At the r2SCAN meta-GGA level, Ta4 Zr1 (Fmmm) shows a calculated band gap of 0.00 eV.